{"compound": "NaPb2GaBr6", "space_group": "R3", "method": "r2SCAN+rVV10 shifted to the HSE06 gap", "n_⊥c (λ = 589 nm)": 2.24, "real part of the refractive index for E ∥ c at 589 nm": 2.23}
{"compound": "Dy3 S6 Sm1", "space_group": "No. 11", "method": "r2SCAN shifted to the HSE06 gap", "RI at 589 nm (vibration direction 3° from a)": 2.65, "refractive index along the b axis at 589 nm": 2.69, "refractive index (589 nm, nearly ⊥ ab plane)": 2.69}
{"compound": "Co1 Cr1 O6 W1", "space_group": "No. 102", "method": "r2SCAN+U shifted to the HSE06 gap", "n_⊥c (λ = 589 nm)": 2.62, "real part of the refractive index for E ∥ c at 589 nm": 2.77}
{"compound": "Na1 S4 Si1 Y1", "space_group": "No. 4", "method": "r2SCAN shifted to the HSE06 gap", "n(589 nm, E ⊥ ab)": 2.22, "refractive index along the b axis at 589 nm": 2.26, "refractive index at 589 nm for light polarized along a": 2.32}